An arsenic dopant on a silicon site (As(Si)) in barium copper aluminum silicide BaCuAlSi2 in I-4m2, #119 (1/10 substitution) was studied in PBEsol, where its substitutional energy equals -0.26 eV.
Within MACE-MPA-0 (machine-learned potential), Nb substituting for Ta (site 2 of 3) in Ta5Rh in P4/mmm (1 in 20) is found to have a substitutional energy of 0.07 eV.
Within PET-OMat-S (machine-learned potential), an aluminum dopant on a cobalt site (Al(Co)) in Mg-La-Co compound MgLa2Co2 in P4/mbm, #127 (1/12 substitution) (remark: doubtful: it relaxed to a cell whose proportions differ from the given one's by over 8%) is found to have a substitutional energy of -0.43 eV.
Within vdW-DF2, Se substituting for P (next to 4 Al) in InGaAl2P4 in P2221 (1 in 16) (remark: doubtful: it includes the strain energy of another functional's geometry) is found to have a substitutional energy of 1.05 eV.
In substituting for Hg in MgHgZn2S4 in I-42m (1 in 4) was studied in r²SCAN+rVV10, where its substitutional energy equals 0.23 eV.
Within PBEsol, Ag substituting for Au in AuCu4Sn3 in Pmm2 (1 in 4) is found to have a substitutional energy of 0.35 eV.
A silicon dopant on a platinum site (Si(Pt)) (site 2 of 2) in Fe-Pt compound FePt3 in P4/mmm, #123 (1/24 substitution) was studied in PBEsol, where its substitutional energy equals -1.06 eV.
A chromium dopant on a tantalum site (Cr(Ta)) (site 1 of 2) in 6R-TaSe2 in R3m, #160 (1/8 substitution) was studied in MACE-MPA-0 (machine-learned potential) (remark: doubtful: it includes the strain energy of another functional's geometry), where its substitutional energy equals 0.80 eV.
A phosphorus dopant on a tellurium site (P(Te)) in lanthanum yttrium bismuth telluride LaYBiTe in R3m, #160 (1/7 substitution) was studied in PBEsol, where its substitutional energy equals -0.21 eV.
A silver dopant on an indium site (Ag(In)) (12-fold site) in In-Au-Sn compound In2Au2Sn3 in I4mm, #107 (1/10 substitution) was studied in optB88-vdW (remark: doubtful: it includes the strain energy of another functional's geometry), where its substitutional energy equals 0.40 eV.
Within r2SCAN, an aluminum dopant on a silicon site (Al(Si)) in titanium gallium silicide Ti6GaSi in P-6m2, #187 (1/6 substitution) is found to have a substitutional energy of 0.74 eV.
A bromine dopant on a sulfur site (Br(S)) (site 4 of 4) in zirconium molybdenum sulfide ZrMoS4 in P-3m1, #164 (1/32 substitution) was studied in MACE-MPA-0 (machine-learned potential) (remark: doubtful: it includes the strain energy of another functional's geometry), where its substitutional energy equals 0.53 eV.